DFT results

We ran ωB97M-V/SMD//B3LYP-D4 on the second transition state in the aqueous cleavage of the Zn-O bond of Zn(OH)(H2O)2-OGa(OH)2(H2O) (a cluster model of an oxide of In, Ga, Zn or Sn, such as IGZO or ITO) by HF2⁻ (3 further explicit waters, etchant at 1 mol/L, a path on which the metal first binds the new group; at this point: Zn-F forms) and found that its Wiberg bond index of the Zn–O bond to the leaving group is 0.17, its intrinsic atomic orbital partial charge on the central zinc atom is 1.58 e and its IAO atomic charge on the departing O atom is -0.98 e. We ran ωB97M-V/SMD//B3LYP-D4 on the first transition state in the aqueous cleavage of the Zn-O bond of Zn(OH)(H2O)2-OIn(OH)2(H2O) (a cluster model of an oxide of In, Ga, Zn or Sn, such as IGZO or ITO) by H2O2 (keeping its O-O bond) (3 further explicit waters, etchant at 1 mol/L, a path on which the metal first binds the new group; at this point: Zn-O forms and 2 H transfers) and found that its Wiberg bond index of the Zn–O bond to the leaving group is 0.17, its intrinsic atomic orbital partial charge on the central zinc atom is 1.56 e, its IAO atomic charge on the departing O atom is -1.02 e and its WBI of the forming Zn–O bond is 0.08. We ran ωB97M-V/SMD//B3LYP-D4 on the first transition state in the aqueous cleavage of the Zn-O bond of Zn(OH)(H2O)2-OIn(OH)2(H2O) (a cluster model of an oxide of In, Ga, Zn or Sn, such as IGZO or ITO) by HF2⁻ (3 further explicit waters, etchant at 1 mol/L, a path on which the metal first binds the new group; at this point: Zn-F forms) and found that its Wiberg bond index of the Zn–O bond to the leaving group is 0.15, its intrinsic atomic orbital partial charge on the central zinc atom is 1.56 e, its IAO atomic charge on the departing O atom is -1.02 e and its WBI of the forming Zn–F bond is 0.04. When the aqueous species Zn(OH)(H$_2$O)$_2$–OSn(OH)$_3$ (reactant, before attack at the bond written as a dash) is calculated with ωB97M-V/SMD//B3LYP-D4, the Wiberg bond index of the Zn–O bond to the leaving group is 0.20, the intrinsic atomic orbital partial charge on the central zinc atom is 1.55 e, the IAO atomic charge on the departing O atom is -1.22 e, the orbital energy of the HOMO is -10.259 eV and the LUMO energy level (E$_{LUMO}$, potentially a diffuse state) is -0.176 eV. When the third transition state in the aqueous cleavage of the Zn-O bond of Zn(OH)(H2O)2-OZn(OH)(H2O)2 (a cluster model of an oxide of In, Ga, Zn or Sn, such as IGZO or ITO) by oxalic acid (3 further explicit waters, etchant at 1 mol/L, a path on which the metal first binds the new group; at this point: Zn-O breaks) is calculated with ωB97M-V/SMD//B3LYP-D4, the Wiberg bond index of the Zn–O bond to the leaving group is 0.04, the intrinsic atomic orbital partial charge on the central zinc atom is 1.56 e and the IAO atomic charge on the departing O atom is -1.05 e. When the first transition state in the aqueous cleavage of the Zn-O bond of Zn(OH)(H2O)2-OZn(OH)(H2O)2 (a cluster model of an oxide of In, Ga, Zn or Sn, such as IGZO or ITO) by two HF (3 further explicit waters, etchant at 1 mol/L, its parts already together, a path on which the metal first binds the new group; at this point: Zn-F forms) is calculated with ωB97M-V/SMD//B3LYP-D4, the Wiberg bond index of the Zn–O bond to the leaving group is 0.19, the intrinsic atomic orbital partial charge on the central zinc atom is 1.56 e, the IAO atomic charge on the departing O atom is -1.18 e and the WBI of the forming Zn–F bond is 0.04. We ran ωB97M-V/SMD//B3LYP-D4 on the first intermediate in the aqueous cleavage of the Zn-O bond of Zn(OH)(H2O)2-OSn(OH)3 (a cluster model of an oxide of In, Ga, Zn or Sn, such as IGZO or ITO) by HF2⁻ (3 further explicit waters, etchant at 1 mol/L, a path on which the metal first binds the new group; at this point: with the bond whole and a new group other than water on the metal) and found that its Wiberg bond index of the Zn–O bond to the leaving group is 0.17, its intrinsic atomic orbital partial charge on the central zinc atom is 1.58 e, its IAO atomic charge on the departing O atom is -1.00 e and its new-bond Zn–F Wiberg index is 0.18. We ran ωB97M-V/SMD//B3LYP-D4 on the second transition state in the aqueous cleavage of the Zn-O bond of Zn(OH)(H2O)2-OSn(OH)3 (a cluster model of an oxide of In, Ga, Zn or Sn, such as IGZO or ITO) by HF with H3O⁺ (3 further explicit waters, etchant at 1 mol/L, its parts already together, a path on which the metal first binds the new group; at this point: H transfer) and found that its Wiberg bond index of the Zn–O bond to the leaving group is 0.07, its intrinsic atomic orbital partial charge on the central zinc atom is 1.58 e and its IAO atomic charge on the departing O atom is -0.80 e. When the intermediate in the aqueous cleavage of the Zn-O bond of Zn(OH)(H2O)2-OGa(OH)2(H2O) (a cluster model of an oxide of In, Ga, Zn or Sn, such as IGZO or ITO) by HF with H3O⁺ (3 further explicit waters, etchant at 1 mol/L, its parts already together, a path on which the metal first binds the new group; at this point: with the bond whole and a new group other than water on the metal) is calculated with ωB97M-V/SMD//B3LYP-D4, the Wiberg bond index of the Zn–O bond to the leaving group is 0.15, the intrinsic atomic orbital partial charge on the central zinc atom is 1.58 e, the IAO atomic charge on the departing O atom is -0.96 e and the new-bond Zn–F Wiberg index is 0.13. When the first transition state in the aqueous cleavage of the Zn-O bond of Zn(OH)(H2O)2-OGa(OH)2(H2O) (a cluster model of an oxide of In, Ga, Zn or Sn, such as IGZO or ITO) by H3PO4 (3 further explicit waters, etchant at 1 mol/L, a path on which the metal first binds the new group; at this point: Zn-O forms) is calculated with ωB97M-V/SMD//B3LYP-D4, the Wiberg bond index of the Zn–O bond to the leaving group is 0.16, the intrinsic atomic orbital partial charge on the central zinc atom is 1.57 e and the IAO atomic charge on the departing O atom is -0.98 e. When the second transition state in the aqueous cleavage of the Zn-O bond of Zn(OH)(H2O)2-OZn(OH)(H2O)2 (a cluster model of an oxide of In, Ga, Zn or Sn, such as IGZO or ITO) by H2SO4 (3 further explicit waters, etchant at 1 mol/L, its parts already together, a path on which the metal first binds the new group; at this point: Zn-O breaks and H transfer) is calculated with ωB97M-V/SMD//B3LYP-D4, the Wiberg bond index of the Zn–O bond to the leaving group is 0.04, the intrinsic atomic orbital partial charge on the central zinc atom is 1.55 e and the IAO atomic charge on the departing O atom is -1.08 e. When the first transition state in the aqueous cleavage of the Zn-O bond of Zn(OH)(H2O)2-OSn(OH)3 (a cluster model of an oxide of In, Ga, Zn or Sn, such as IGZO or ITO) by F⁻ (3 further explicit waters, etchant at 1 mol/L, a path on which the metal first binds the new group; at this point: Zn-F forms) is calculated with ωB97M-V/SMD//B3LYP-D4, the Wiberg bond index of the Zn–O bond to the leaving group is 0.15, the intrinsic atomic orbital partial charge on the central zinc atom is 1.55 e, the IAO atomic charge on the departing O atom is -0.99 e and the WBI of the forming Zn–F bond is 0.03. When the second transition state in the aqueous cleavage of the Zn-O bond of Zn(OH)(H2O)2-OZn(OH)(H2O)2 (a cluster model of an oxide of In, Ga, Zn or Sn, such as IGZO or ITO) by HF with H3O⁺ (3 further explicit waters, etchant at 1 mol/L, its parts already together, a path on which the metal first binds the new group; at this point: Zn-O breaks) is calculated with ωB97M-V/SMD//B3LYP-D4, the Wiberg bond index of the Zn–O bond to the leaving group is 0.04, the intrinsic atomic orbital partial charge on the central zinc atom is 1.56 e and the IAO atomic charge on the departing O atom is -1.11 e. When the transition state in the aqueous cleavage of the Zn-O bond of Zn(OH)(H2O)2-OIn(OH)2(H2O) (a cluster model of an oxide of In, Ga, Zn or Sn, such as IGZO or ITO) by OH⁻ (3 further explicit waters, etchant at 1 mol/L, hydrolysis; at this point: Zn-O breaks) is calculated with ωB97M-V/SMD//B3LYP-D4, the Wiberg bond index of the Zn–O bond to the leaving group is 0.04, the intrinsic atomic orbital partial charge on the central zinc atom is 1.54 e and the IAO atomic charge on the departing O atom is -0.97 e.